At the PET-OMat-S (machine-learned potential) level, Sn4SSeTe2 (R3m) (+3.6% biaxial strain in the (11-20) plane) (remark: doubtful: the cells may differ in a second way, such as a distortion that only some of them made, so their differences needn't come from the stated change; without LO-TO splitting) shows a maximum zone-center phonon frequency (no LO-TO splitting) of 187 1/cm. According to HSE06 hybrid DFT, Ta5MoSi2 (P-4m2) has a density of states N(E) averaged over approximately E_F ± 0.2 eV of 0.739 states/eV per atom. At the PET-MAD-S 1.6 (machine-learned potential) level, CdZn5S4Se2 (P3m1, No. 156) (+2.25% [11-20]/[1-100] shear strain) shows a minimum optical phonon frequency ω_min at the Γ point (imaginary modes negative) of 27.33 1/cm. At the DD-RSH-CAM level, Ge2C3 (I-4m2, No. 119) shows a computed E_g (direct) of 2.077 eV. At the MGGAC level, magnesium carbodiimide (P6_3/mmc, No. 194) shows a computed E_g (direct) of 5.011 eV. At the PET-OMat-S (machine-learned potential) level, NiCo2Si2 (nickel cobalt silicide) (P3m1, No. 156) shows an elastic constant C44 of 56.18 GPa, a ν (Hill average) of 0.336, a longitudinal wave velocity of the polycrystalline aggregate of 6.677 km s⁻¹, a transverse sound velocity v_t of the polycrystalline aggregate of 3.317 km s⁻¹ and a Debye temperature from elastic constants of 485.3 K. At the PET-MAD-S 1.6 (machine-learned potential) level, Cs3ZnF6 (cesium zinc fluoride) (P-1, No. 2) (remark: doubtful) shows a compression modulus of 35 GPa. At the DFT (PBEsol) level, intermetallic Cs3KBeBi2 (R3m, No. 160) shows a ΔE_f of -0.28 eV per atom. At the DFT (PBEsol) level, CaB2HfO6 (R-3c, No. 167) (remark: without LO-TO splitting) shows a maximum zone-center phonon frequency (no LO-TO splitting) of 1238 1/cm. At the AM05 level, hafnium monosulfide (P6_3/mmc, No. 194) shows a density of states N(E) averaged over approximately E_F ± 0.4 eV of 0.341 states/eV per atom. At the r²SCAN+D3(BJ)-ATM level, Ga2Se2Te (I4_1md, No. 109) shows an average high-frequency dielectric constant of 6.251, a directionally averaged long-wavelength refractive index of 2.500 and an optical anisotropy Δn (n_e − n_o) of -0.095. According to r2SCAN meta-GGA, Ca2Au3Si (calcium gold silicide) (Pmm2, No. 25) (in the unit cell of Sr2Au3Si) has a ⟨d_NN⟩ of 2.781 Å and an average distance from the Ca site to its 12 nearest neighbors of 3.355 Å. At the HSE06+D3(BJ) level, ZrSHCl (R3m, No. 160) (-2.4% uniaxial strain parallel to [1-100]) shows a volume per atom of 15.8 Å^3/atom. According to HSE06 hybrid DFT, intermetallic Ti5Cr (P4/mmm, No. 123) has a density of states N(E) averaged over approximately E_F ± 0.2 eV of 1.052 states/eV per atom. According to PET-MAD-S 1.6 (machine-learned potential), CdTl4Sb4Te (R3m, No. 160) has a minimum optical phonon frequency ω_min at the Γ point (imaginary modes negative) of 18.31 1/cm. At the DFT (PBEsol) level, chalcopyrite AgGaS2 (I-42d) (-3% biaxial strain in the (110) plane) shows a minimum optical phonon frequency ω_min at the Γ point (imaginary modes negative) of 21.59 1/cm. According to HSE06 hybrid DFT, MgCu2Zn2O5 (magnesium copper zinc oxide) (R3m, No. 160) has a volume per atom of 11.7 Å^3/atom. According to DFT (PBEsol), Mo2PtB2 (molybdenum platinum boride) (Immm, No. 71) (in the unit cell of Mo2CoB2) has an e-ph coupling constant of 0.420 and an electronic mean free path ℓ at 300 K of 6.311 nm. According to HSE06 hybrid DFT, Cs3KGaI5 (cesium potassium gallium iodide) (P1, No. 1) (remark: doubtful: it includes the strain energy of another functional's geometry) has an excess enthalpy over a mechanical mixture of I4 K4GaI5 and I4 Cs4GaI5 of 7.099 meV atom⁻¹. According to r2SCAN meta-GGA, AgHg2InTe2Se2 (Fmm2, No. 42) has an average distance from Te to its 4 nearest neighbors of 2.804 Å. At the r2SCAN meta-GGA level, Pb3Sn2SeTe4 (R-3m, No. 166) shows a volume per atom of 32.7 Å^3/atom. According to r2SCAN meta-GGA, Ta2NiAl3 (R-3m) has a ΔE_f of -0.52 eV per atom. At the HSE06 hybrid DFT level, LuSi2NbO8 (I-4) (on the lattice of ScSi2NbO8) shows a computed VBM–CBM gap of 4.39 eV. According to DFT (PBEsol), Ca2CuO2Cl (R-3m, No. 166) has a ΔE_f of -2.27 eV per atom. According to rev-vdW-DF2, MgHg3O4 (I4/mmm) has a density of states N(E) averaged over approximately E_F ± 0.2 eV of 0.100 states/eV per atom. According to HSE06 hybrid DFT, intermetallic Sc2Cu3In2 (R-3m, No. 166) has a computed VBM–CBM gap of 0.00 eV. At the HSE06+D3(BJ) level, alpha-AuO2F6 (under 4 GPa pressure) shows a computed VBM–CBM gap of 2.25 eV. According to r2SCAN meta-GGA, β-tellurium(VI) oxide (+3% uniaxial strain parallel to [0001]) (remark: without LO-TO splitting) has a maximum zone-center phonon frequency (no LO-TO splitting) of 838 1/cm. At the r2SCAN meta-GGA level, Zn3PI3 (Pm, No. 6) (uniaxial ε_[100] = -3.6%, ε_⊥ = 0) shows a ⟨d_NN⟩ of 2.455 Å, a distance from zinc to the closest atom in its first coordination shell of 2.276 Å and a distance from zinc to the furthest atom in its first coordination sphere of 2.303 Å. According to r2SCAN meta-GGA, Cu2ZnI4 (I-42m) (+2% uniaxial strain along [100]) has an elastic strain energy of 0.809 meV atom⁻¹ and a uniaxial stress σ (positive in tension) of 0.419 GPa. At the r2SCAN meta-GGA level, intermetallic MoAu5 (Cmmm, No. 65) (remark: not the ground state; doubtful: two programs disagree under PBEsol) shows a density of states N(E) averaged over approximately E_F ± 0.2 eV of 0.485 states/eV per atom. According to DFT (PBEsol), Sn7Ge4Si (P3m1, No. 156) (biaxial ε_∥ = +0.8%, (0001) plane) has a computed VBM–CBM gap of 0.00 eV.